Computed values

Ta2O5(100)/Te2O5(001) interface by r2SCAN+rVV10 → work per unit area to separate the interface into two free surfaces 1.24 J m⁻², d_min (film–substrate) 2.05 Å, interface dipole potential 0.597 eV
NiSi2(111)/NiSi(011) interface by r2SCAN+rVV10 → work per unit area to separate the interface into two free surfaces 2.47 J m⁻², d_min (film–substrate) 2.30 Å, ΔΦ (NiSi2 relative to NiSi) -0.121 eV
InTe(100)/BeS(100) interface by r2SCAN+rVV10 (remark: this method failed a lab check: work of separation) → work per unit area to separate the interface into two free surfaces 0.442 J m⁻²
Fm-3m ThO2(110) on I-42d CuGaS2(101) by r2SCAN+rVV10 → work per unit area to separate the interface into two free surfaces 0.941 J m⁻², d_min (film–substrate) 1.82 Å, interface dipole potential -2.11 eV
GaP(110)/BAs(110) interface by r2SCAN+rVV10 → work per unit area to separate the interface into two free surfaces 1.37 J m⁻², d_min (film–substrate) 1.97 Å, interface dipole potential -0.402 eV
Li(100)/PtAl(100) interface by r2SCAN+rVV10 → work per unit area to separate the interface into two free surfaces 2.11 J m⁻², d_min (film–substrate) 2.52 Å, ΔΦ (Li relative to PtAl) -1.50 eV
Ag(111)/tetragonal HfO2(100) interface, coincidence cell 4 by r2SCAN+rVV10 (remark: this method failed a lab check: work of separation) → work per unit area to separate the interface into two free surfaces 0.978 J m⁻²
La2Si2O7(011)/LaTaO4(001) interface, coincidence cell 2 by r2SCAN+rVV10 → work per unit area to separate the interface into two free surfaces 1.87 J m⁻², d_min (film–substrate) 2.11 Å, interface dipole potential -1.58 eV
In(101)/NbTe2(20-1) interface by r2SCAN+rVV10 → work per unit area to separate the interface into two free surfaces 0.620 J m⁻², d_min (film–substrate) 3.08 Å, ΔΦ (In relative to NbTe2) -1.07 eV
CaO2(001)/Ag2GeO3(001) interface by r2SCAN+rVV10 → work per unit area to separate the interface into two free surfaces 0.752 J m⁻², d_min (film–substrate) 2.25 Å, interface dipole potential -1.27 eV
P63/mmc WSe2(0001) on P-421m BaS3(100) by r2SCAN+rVV10 → work per unit area to separate the interface into two free surfaces 0.250 J m⁻², d_min (film–substrate) 3.08 Å, interface dipole potential -0.0482 eV
AlAs(100)/Rb2HgO2(001) interface by r2SCAN+rVV10 → work per unit area to separate the interface into two free surfaces 0.969 J m⁻², d_min (film–substrate) 1.81 Å, interface dipole potential 5.19 eV
cubic PbTiO3(110)/Ag2MoO4(110) interface by r2SCAN+rVV10 → work per unit area to separate the interface into two free surfaces 1.09 J m⁻², d_min (film–substrate) 2.03 Å, interface dipole potential -0.815 eV
Ag2BaGeS4(001)/KI(100) interface by r2SCAN+rVV10 → work per unit area to separate the interface into two free surfaces 0.376 J m⁻², d_min (film–substrate) 3.05 Å, interface dipole potential 1.23 eV
Al(110)/Ca3BiN(110) interface by r2SCAN+rVV10 (remark: this method failed a lab check: work of separation) → work per unit area to separate the interface into two free surfaces 1.24 J m⁻²
Fm-3m Li2Se(110) on I-42m Cu2CdGeTe4(110), fit 2 by r2SCAN+rVV10 → work per unit area to separate the interface into two free surfaces 0.607 J m⁻², d_min (film–substrate) 2.35 Å, interface dipole potential -0.192 eV